Calculated properties

r2SCAN on r2SCAN+rVV10 geometries predicts that reacted SiH2 (split into Si (on W) and 2 × H (on W)) on adsorbate-free W (110) facet (adsorbed at an areal density of 0.88/nm²) (remark: other products may be lower) has a Φ (with adsorbate) of 4.92 eV.